[DFT-PBEsol] (101)-oriented alpha-cristobalite SiO2 with 4.9 Q3 Si-OH surface sites per nm², band of the bend of OH bonded to Si (one mode per cell) at the reacting site before the step Hf-O-H* + GaMe3 → Hf-O-GaMe2* + CH4 (earlier: HfCl4 binds at O-H and loses Cl as HCl, then H2O replaces the grafted group's Cl with OH, releasing HCl (three times)), simulation cell of 1.6 nm² (remark: not checked against measurements): IR intensity per cell with the field normal to the surface = 21 km/mol